First-principles data

Within DFT-PBEsol, Mg₂AlIn₃O₈ (R3̄m) is found to have a static dielectric constant κ of 9.8. LaYO₂Se (I4mm) was studied in DFT-PBEsol, where its static dielectric constant κ equals 27.1. BeZnTe2 (Pmn21) (-2.4% uniaxial strain along [001]) was studied in DFT-PBEsol, where its static dielectric constant κ equals 10.0. Within DFT-PBEsol, Sc₂PbZrO₆ (R3) is found to have a static dielectric constant κ of 27.7. Within DFT-PBEsol, Ra2YAsO6 (Fm-3m) is found to have a static dielectric constant κ of 20.3. scheelite-type CaMoO₄ (-1% (001) biaxial strain) was studied in DFT-PBEsol, where its static dielectric constant κ equals 11.8. Experimentally, unstrained CaMoO4 (I41/a) has a static permittivity of 10.79. Within DFT-r2SCAN, Na₂BeGeSe₃S (P1) (+0.75% (001) biaxial strain) is found to have a static dielectric constant κ of 9.4. CsIBr6 (R-3m) was studied in r²SCAN+D3(BJ)-ATM, where its static dielectric constant κ equals 11.1. Within DFT (LDA), Ba₂ZrPdO₆ (Fm3̄m) (remark: doubtful) is found to have a static dielectric constant κ of 21.2. Within DFT-PBEsol, Rb2Cd2F4BrCl (I4mm) (at 0.5 GPa) is found to have a static dielectric constant κ of 5.5. CsCl2 (I4/mmm) (-0.5% uniaxial strain along [100]) was studied in DFT-r2SCAN, where its static dielectric constant κ equals 9.2. Rb₂Sb₂SSe₃ (P1) was studied in DFT-r2SCAN, where its static dielectric constant κ equals 16.1.